First-principles data

crystal & symmetry & system & method & remark & result & observed \\
\hline
Ti2Ru4PtAl3 & R3m & (11-20) surface, 6.4 Å film & DFT (r2SCAN) & - & E_vac − E_F 4.67 eV & - \\
Hf6GaBi2 & P-62m & (10-10) surface, 6.6 Å film & DFT (r2SCAN) & - & calculated energy gap 0.00 eV & - \\
Bi3SeS3 & P21/m & (010) surface, 9.6 Å film & mBEEF & - & N(E) within ~0.2 eV of E_F 0.189 states/eV per atom & - \\
Mg2Au3Ag4 & C2/m & - & hybrid DFT (HSE06) & - & calculated energy gap 0.00 eV & - \\
hexagonal TiNi₆Si₄ & P6̄m2 & - & hybrid DFT (HSE06) & - & N(E) within ~0.4 eV of E_F 0.355 states/eV per atom & - \\
FePt5 & P-62m & Ni substituting for Fe, 1 in 6 & r2SCAN+rVV10 & - & substitution energy E_sub 0.99 eV & - \\
LuPdPb & P-62m & - & SevenNet-l3i5 (machine-learned potential) & - & E_form -0.68 eV/atom & - \\
Ru2Pt3 & R-3m & Au substituting for Pt (next to 12 Pt), 1 in 21 & HISS & - & N(E) within ~0.4 eV of E_F 0.754 states/eV per atom & - \\
Hf3Mn3GaSb2 & P-62m & - & DFT-PBEsol & - & magnetic moment per atom 0.85 μ_B/atom & - \\
orthorhombic Pt₂La₃Ge₂ & Immm & - & r2SCAN+D3(BJ)+SOC & - & N(E) within ~0.4 eV of E_F 0.719 states/eV per atom & - \\
orthorhombic AuUCsSe₃ & Cmcm & (110) slab, 8.0 Å film & MACE-MPA-0 (machine-learned potential) & - & surface formation energy 0.35 J m⁻² & - \\
monoclinic Cu₂MgSiS₃Se & Cm & - & SCAN0 & - & calculated energy gap 3.69 eV & - \\
tetragonal Zn₅Cu₄Rh & P4/mmm & (101) slab, 5.8 Å film & DFT (r2SCAN) & - & surface formation energy 1.69 J m⁻² & - \\
Hf4ZrS8Te2 & P3m1 & neutral S vacancy (site 4 of 8), 45-atom cell, from the pure elements & rev-vdW-DF2 & doubtful: it includes the strain energy of another functional's geometry & defect formation energy 4.50 eV & - \\
monoclinic GaIn₂Sc₅N₈ & Cm & neutral In on the Sc site (site 3 of 5), 32-atom cell & DFT (r2SCAN) & - & mean radial shift ⟨Δr⟩ of the defect's first neighbours (negative if inward) 0.040 Å; displacement d_max of the most displaced host atom 0.054 Å & - \\
InSrN & - & (100) film, about 10 Å thick (on the ordered crystal's own axes), with Li for the outermost In & hybrid DFT (HSE06) & doubtful: the run may have ended in a false, metastable or unconverged electronic or spin state & E_vac − E_F 2.47 eV & - \\
cubic RuYKH₆ & F4̄3m & substitutional Ba on the K site, 1 in 8 & PET-OMat-S (machine-learned potential) & - & substitution energy E_sub -0.68 eV & - \\
HfZrAsP & P-6m2 & - & PET-OMat-S (machine-learned potential) & - & E_form -1.27 eV/atom & - \\
tetragonal RuCr₈ & I4/mmm & - & r2SCAN-L & - & N(E) within ~0.2 eV of E_F 0.957 states/eV per atom & - \\
rhombohedral ordered Mo₁.₅W₁.₅Si & R32 & - & MS2 & - & volume 14.5 Å³/atom & - \\
orthorhombic W₂TaHfSi₂ & Fmm2 & (110) slab, 4.4 Å film & hybrid DFT (HSE06) & - & E_vac − E_F 4.03 eV & - \\
monoclinic ZrCaSi₂O₇ & C2 & - & GW (G₀W₀@r2SCAN) & - & calculated widest gap in the density of states around E_F 7.375 eV; calculated energy separation between the highest filled and lowest empty states 7.375 eV & - \\
AlB2-type niobium diboride & - & substitutional Al on the B site, 2.78% Al & DFT (r2SCAN) & - & N(E) within ~0.4 eV of E_F 0.331 states/eV per atom & - \\
tetragonal GaNi₂O₄ & I4₁/amd & - & DFT-PBEsol & - & N(E) within ~0.4 eV of E_F 0.468 states/eV per atom; spin polarization near the Fermi level 85.96 %; maximum site-projected spin moment 1.176 μB & - \\
cooperite (platinum monosulfide) & - & neutral Pt self-interstitial, under +1.5% of biaxial strain in the (001) plane, 32-atom cell & PBE0 & - & calculated widest gap in the density of states around E_F 1.777 eV; calculated energy separation between the highest filled and lowest empty states 1.777 eV & undoped PtS (P42/mmc): band gap = 0.64 eV (thermal gap) \\
orthorhombic Al₈Rh₂Fe & Immm & (001) slab, 16.0 Å film & DFT (r2SCAN) & not the ground state & N(E) within ~0.2 eV of E_F 0.269 states/eV per atom; spin polarization near the Fermi level 28.23 %; maximum site-projected spin moment 1.692 μB & - \\
1T-zirconium(IV) sulfide & P3̄m1 & - & r2SCAN+D3(BJ) & - & volume 22.7 Å³/atom & - \\
Ga7P6Sb & R3m & neutral P vacancy (site 4 of 6), 42-atom cell & SOGGA11 & doubtful & M_tot per cell 0.244 μB; maximum site-projected spin moment 0.024 μB & - \\
orthorhombic PbGaPtBaGe & Aem2 & - & hybrid DFT (HSE06) & - & E_form -0.65 eV/atom & - \\
CoAg2Al2 & R3m & (11-20) surface, 8.4 Å film & MACE-MPA-0 (machine-learned potential) & - & surface formation energy 0.91 J m⁻² & - \\
monoclinic Ti₅NbO₁₂ & C2/m & neutral vacant O site (site 1 of 5), 36-atom cell & PBEsol+DMFT & doubtful: the result may have an error that comes from the set-up or the analysis & largest long-lived d-shell local moment in the paramagnetic state 0.327 μB; maximum instantaneous local moment of a d shell 1.421 μB & - \\
InAl5N3P3 & P3m1 & C substituting for N (site 1 of 3), 1 in 12 & hybrid DFT (HSE06) & doubtful & substitution energy E_sub 1.57 eV & - \\